FeMn₂Pt₉ (P-3m1) by PBEsol+DMFT => largest screened d-shell local moment in the paramagnetic phase 4.008 μB, largest instantaneous d-electron local moment 4.109 μB